Calculated properties

We ran DFT (r2SCAN) on Al3 Fe5 (space group Im-3m) and found that its highest magnetic moment on any atom is 2.77 μB, its saturation magnetization is 1.41 T, its magnitude of the spin polarization at the Fermi level is 50 % and its ferromagnetic stabilization energy relative to the lowest competing magnetic order is 23 meV per magnetic atom.

We ran r2SCAN+U on LaGdCuTiO6 (space group P-1) and found that its highest magnetic moment on any atom is 6.87 μB, its saturation magnetization is 0.00 T and its ferromagnetic stabilization energy relative to the lowest competing magnetic order is -4 meV per magnetic atom.

We ran r2SCAN+rVV10 on Ba4Bi3F4 (space group I4/mmm) and found that its highest magnetic moment on any atom is 0.20 μB, its saturation magnetization is 0.01 T, its magnitude of the spin polarization at the Fermi level is 20 % and its ferromagnetic stabilization energy relative to the lowest competing magnetic order is 12 meV per magnetic atom.

We ran r2SCAN+U on Mn3 Nd4 Ni1 O12 (space group P-1) (remark: 4f moments left out) and found that its highest magnetic moment on any atom is 3.36 μB, its saturation magnetization is 0.65 T and its ferromagnetic stabilization energy relative to the lowest competing magnetic order is 16 meV per magnetic atom.